Simulation summary

Crystal; Symmetry; Theory; Result
Zr2AuAl2; P4/mbm, tetragonal; r²SCAN; "electrons per atom (filled shells, Zr 4d) 3.1; band centre from the Fermi level (filled shells, Zr 4d) -1.89 eV; electrons per atom (filled shells, Au 5d) 9.5; band centre from the Fermi level (filled shells, Au 5d) -5.52 eV; electrons per atom (filled shells, Al 3p) 2.4; band centre from the Fermi level (filled shells, Al 3p) -3.02 eV"
Sr3CaPt; C2/c, monoclinic; r2SCAN+rVV10; "electrons per atom (filled shells, Pt 5d) 9.6; band centre from the Fermi level (filled shells, Pt 5d) -3.13 eV"